Simulation summary

Compound  Case  Method  Remark  Result
surface-hydroxylated m-HfO2(001) (7.6 OH_br/nm²)  surface Hf atom (bonded to 6 O, and to C of the adsorbate; 1.2 Å below the adsorbate-free surface's top heavy atom) beside intact adsorbed HfCp(NMe2)3, 0.95 nm⁻² coverage  HSE06 ΔSCF on r2SCAN+rVV10 geometries  its lab check passed, but had no case like this; partly dissociated, with a bond stretched by over 18%; at best metastable, as a reacted form is lower; less sure for a transition metal in a compound  ΔBE(Hf 4f7/2) vs. the substrate peak -0.30 eV
H interstitial defect in the vicinity of the orthorhombic Hf0.5Zr0.5O2(100)/a-SiO2 interface  2.3 Å from interface 1 on the orthorhombic Hf0.5Zr0.5O2 side, q = +1: bonded to 1 O, q = -1: bonded to 1 Si  r²SCAN  one site in one model; one charge is only metastable; the H stays a proton, with its electrons on the stack's own atoms; its depth differs with its charge; the same calculation in HSE06 missed its lab check  ε(+1/0) − E_VBM (orthorhombic Hf0.5Zr0.5O2) 4.47 eV
Mn adatom on bare WC(0001), W-terminated  adsorption only, no surface reaction  r2SCAN+rVV10  this method missed its lab check  binding energy relative to the free atom (positive = bound) 3.06 eV
Al(CH3CH(CH2)CH3)3 adsorbed on Al/Ni-terminated NiAl(110) precovered with 6.1 Cl per nm²  1.64 nm² cell  rev-vdW-DF2  the layer rearranges into a higher form than its reference, and a lower one may exist; an adsorbed state may be short-lived; it may split as it lands; the search may have missed a lower arrangement of the layer  sum of net atomic Bader charges over the adsorbate 0.11 e; adsorbate-induced work function change -0.02 eV; upper end of the adsorbate's harmonic vibrational spectrum 3011 cm^-1